Simulation summary

At the HSE06@PBE level, W2SSe3 (space group Pmn21) shows a calculated lowest direct band-gap energy E_dir of 1.740 eV. At the HSE06 hybrid DFT level, anti-Ruddlesden–Popper Ca4As2O (space group I4/mmm) shows a calculated lowest direct band-gap energy E_dir of 2.189 eV.